Calculated properties

formula  space group  functional  result
Tl3CeDy2S6  C2/m  r2SCAN+rVV10  total magnetic moment without the Dy 4f contribution 0.00 μB per formula unit
Ca3Pd9B2As  P-3m1, no. 164  DFT (r2SCAN)  imaginary part of the interband dielectric function at 0.5 eV 73; imaginary part of the interband dielectric function at 0.75 eV 61; imaginary part of the interband dielectric function at 1 eV 40; imaginary part of the interband dielectric function at 1.25 eV 28; imaginary part of the interband dielectric function at 1.5 eV 18; imaginary part of the interband dielectric function at 2 eV 16
CeNpSbN2  I4mm, no. 107  DFT (r2SCAN)  net magnetization 0.32 T; spin polarization at the Fermi level 55 %
Tl3CeBi2S6  C2/m, no. 12  r2SCAN+rVV10  minimum Bi–S interatomic distance 2.83 Å; minimum Ce–S interatomic distance 2.85 Å; minimum Tl–S interatomic distance 3.19 Å
Hf3Zr  Imm2, no. 44  DFT (r2SCAN)  N_5d(EF) of Hf in states/(eV·Hf atom) 0.55; N_4d(EF) of Zr in states/(eV·Zr atom) 0.63
YBi3O4Cl4  Pmm2, no. 25  r2SCAN+rVV10 shifted to the HSE06 gap  E_onset (direct absorption, α = 1/μm) 4.23 eV; calculated absorption threshold measured from the band-gap energy 0.41 eV; E_onset (direct absorption, α = 10/μm) 5.20 eV; direct optical absorption coefficient α at λ = 589 nm 0.00 per μm; ideal solar cell efficiency η (thickness L = 0.5 μm, direct absorption) 0.0 %
Pd4Au5In  P-1, no. 2  DFT (r2SCAN)  plasma frequency ωp 5.75 eV; √⟨v_F²⟩ 8.82 ×10⁵ m/s; interconnect figure of merit ρλ 13.6 ×10⁻¹⁶ Ω m²; lowest plasma frequency ωp 5.34 eV; maximum plasma frequency 6.41 eV; resistivity–mean free path product along the best axis 11.4 ×10⁻¹⁶ Ω m²
Co8Si  I4/mmm, no. 139  DFT (r2SCAN)  G 88.2 GPa; Young's modulus of elasticity 231 GPa; Poisson's ratio 0.31; calculated density 8.50 g cm⁻³; bulk modulus 203 GPa; universal anisotropy index (5G_V/GR + KV/KR − 6) 2.4
Sr2SeF2  I4/mmm  DFT (r2SCAN)  me* (∥ ab) 0.61 m0; electron effective mass along the c axis 0.89 m0
ScTaPd6  P4/mmm, no. 123  DFT (r2SCAN)  imaginary part of the interband dielectric function at 3 eV 23; imaginary part of the interband dielectric function at 5 eV 7.3
FeIr5Al6  Cmmm, no. 65  DFT (r2SCAN)  mean imaginary dielectric constant ε₂ due to interband transitions at wavelengths of 800 to 2500 nm 14
RbK4Np3O12  I4/mmm, no. 139  r2SCAN+U  calculated band-gap energy 1.50 eV
C13H11Br2NO3S2  P-1, no. 2  r2SCAN+rVV10  n(N 2p) per atom summed over filled states 3.6; VBM-referenced center of mass of the occupied N 2p partial DOS -6.86 eV; n(S 3p) per atom summed over filled states 4.0; VBM-referenced center of mass of the occupied S 3p partial DOS -2.66 eV; n(Br 4p) per atom summed over filled states 5.0; VBM-referenced center of mass of the occupied Br 4p partial DOS -2.71 eV
Co3(BO3)(PO4)  Cm, no. 8  r2SCAN+U  single-crystal elastic constant C44 34.5 GPa; single-crystal elastic constant C55 55.5 GPa; single-crystal elastic constant C66 40.6 GPa; single-crystal elastic constant C15 6.9 GPa; single-crystal elastic constant C25 -0.1 GPa; single-crystal elastic constant C35 -3.8 GPa
Rb3Ca2Cl2F5  I4/mmm, no. 139  r2SCAN shifted to the HSE06 gap  E_onset (direct absorption, α = 1/μm) 7.02 eV; calculated absorption threshold measured from the band-gap energy 0.08 eV; E_onset (direct absorption, α = 10/μm) 8.38 eV; direct optical absorption coefficient α at λ = 589 nm 0.00 per μm; ideal solar cell efficiency η (thickness L = 0.5 μm, direct absorption) 0.0 %
ZrTiMoIr  F-43m, no. 216  DFT (r2SCAN)  B0 201 GPa
La3Pd2Au  R-3c, no. 167  DFT (r2SCAN)  colour parameter L* 79; CIELAB a* (+ red, − green) 5; b* coordinate in CIELAB colour space 14; CIELAB chroma C* 15
BaAt2·2H2O  C2/c, no. 15  r2SCAN + SOC  valence-band spin-splitting energy 0.00 meV; α (VB spin splitting) 0.00 eV Å; conduction-band spin splitting Δc 0.00 meV; conduction-band spin-splitting coefficient α 0.00 eV Å
Rb2U3HfO12  R-3m, no. 166  DFT (r2SCAN)  me* (∥ ab) 12 m0
Ba7MnFe6F34  C2/m, no. 12  hybrid DFT (HSE06)  calculated smallest direct gap 2.89 eV
NaTlSrCl6  P-31c, no. 163  hybrid DFT (HSE06)  calculated band-gap energy 3.58 eV
Y2Ir12P7  P-3, no. 147  DFT (r2SCAN)  atomic volume 14.8 Å³ per atom
Rh2AgSi  P4/mmm, no. 123  DFT (r2SCAN)  hyperbolic bandwidth 0.00 eV; mean imaginary dielectric constant ε₂ due to interband transitions at wavelengths of 800 to 2500 nm 26
Cd2(SeO3)F2  Pnma, no. 62  r2SCAN shifted to the HSE06 gap  long-wavelength index of refraction 1.76; high-frequency dielectric constant 3.08; index of refraction at 589 nm 1.78; zero-frequency electronic birefringence Δn(0) 0.092; Δn at 589 nm 0.100; Abbe coefficient 38
RhCuGa4  I4_1/amd, no. 141  DFT (r2SCAN)  density of states at the Fermi energy 0.39 per eV per atom
EuBi2  Cmcm, no. 63  r2SCAN+rVV10  G 24.3 GPa; Young's modulus of elasticity 61.6 GPa; Poisson's ratio 0.27; calculated density 10.1 g cm⁻³; bulk modulus 43.0 GPa; universal anisotropy index (5G_V/GR + KV/KR − 6) 0.46
quaternary Heusler MnCoNiAl  -  DFT (r2SCAN)  average volume of manganese atoms by Bader partitioning 10.8 Å3; average volume of cobalt atoms by Bader partitioning 15.1 Å3; average volume of nickel atoms by Bader partitioning 15.4 Å3; average volume of aluminum atoms by Bader partitioning 5.9 Å3
CuMn2(PO4)3  P-1  r2SCAN+U  atomic volume 11.6 Å³ per atom
Ca2Mg2CuP3  P6_3/mmc, no. 194  DFT (r2SCAN)  average volume of calcium atoms by Bader partitioning 13.6 Å3; average volume of magnesium atoms by Bader partitioning 6.2 Å3; average volume of copper atoms by Bader partitioning 16.5 Å3; average volume of phosphorus atoms by Bader partitioning 35.2 Å3
Nb2Ni3Si  P63/mmc  DFT (r2SCAN)  density of states at the Fermi energy 0.59 per eV per atom
Hf5Si3  I4/mcm, no. 140  DFT (r2SCAN)  N_5d(EF) of Hf in states/(eV·Hf atom) 1.27; N_3p(EF) of Si in states/(eV·Si atom) 0.19
Sr2YIn3  Cmmm  DFT (r2SCAN)  atomic volume 30.8 Å³ per atom